[r2SCAN+rVV10] Cs3TlCe2S6 (space group C2/m): electron mass parallel to the b-axis = 15 m_0
[r2SCAN+rVV10] C4H3BrN2O (space group P2_1/c): electron effective mass m_e* at 12° from a = 1.9 m_0, effective electron mass at 12° to the ab-plane normal = 11 m_0, electron mass parallel to the b-axis = 15 m_0
[r2SCAN+U] Mg2FeO3 (space group Cm): electron effective mass at 6° from [101] = 0.85 m_0, electron effective mass at 5° from [10−1] = 1.0 m_0, electron mass parallel to the b-axis = 1.2 m_0
[r2SCAN] AlC4Eu2LiN8 (space group C2/c): conduction-band effective mass along the [101] axis = 0.49 m_0, conduction-band effective mass along the [10−1] axis = 1.3 m_0, electron mass parallel to the b-axis = 3.8 m_0
[r2SCAN+rVV10] ZnAl2Te4 (space group P-42m): ab-plane effective electron mass = 0.60 m_0, electron mass parallel to the c-axis = 0.31 m_0
[r2SCAN] GeHgO6Te (space group P312): ab-plane effective electron mass = 0.23 m_0, electron mass parallel to the c-axis = 0.25 m_0
[r2SCAN+U] Ba2CoO6Ta (space group I4/mmm): ab-plane effective electron mass = 5.2 m_0, electron mass parallel to the c-axis = 2.6 m_0
[r2SCAN+U+rVV10] Cl6VZr (space group P-31c): ab-plane effective electron mass = 3.7 m_0